Formula, Symmetry, Case, Method, Remark, Result
alpha-quartz GeO2, "P3121, No. 152", "point defect Al_Ge, most stable configuration of each charge state", HSEsol, the supercell may bias an open shell's anisotropy; not checked against measurements, "slope of the formation energy with tensile biaxial strain in the (001) plane (charge +1, Fermi level at the valence band top) -3 meV/%; slope of the formation energy with tensile strain under uniaxial stress along [100] (charge +1, Fermi level at the valence band top, minimum over orientations) -2 meV/%; slope of the formation energy with tensile strain under uniaxial stress along [100] (charge +1, Fermi level at the valence band top, maximum over orientations) 1 meV/%"
polar orthorhombic HfO2, "Pca21, No. 29", "Vac_O-Vac_O, most stable configuration of each charge state", HSE06, the pair may not be bound; not checked against measurements, "slope of the formation energy with tensile biaxial strain in the (001) plane (charge +4, Fermi level at the valence band top) 36 meV/%; slope of the formation energy with tensile strain under uniaxial stress along [100] (charge +4, Fermi level at the valence band top) 14 meV/%"
rutile SnO2, P42/mnm, "vacancy of O, in its lowest form at each charge", DD-r2SCAN, the supercell may bias an open shell's anisotropy; not checked against measurements, "slope of the formation energy with tensile biaxial strain in the (001) plane (charge +1, Fermi level at the valence band top) -3 meV/%; slope of the formation energy with tensile strain under uniaxial stress along [100] (charge +1, Fermi level at the valence band top) -1 meV/%"
cubic MgO, "Fm-3m, No. 225", "point defect N_O, most stable configuration of each charge state", r²SCAN, the supercell may bias an open shell's anisotropy; not checked against measurements, "slope of the formation energy with tensile biaxial strain in the (001) plane (charge +1, Fermi level at the valence band top) -61 meV/%; slope of the formation energy with tensile strain under uniaxial stress along [110] (charge +1, Fermi level at the valence band top, minimum over orientations) -54 meV/%; slope of the formation energy with tensile strain under uniaxial stress along [110] (charge +1, Fermi level at the valence band top, maximum over orientations) -4 meV/%"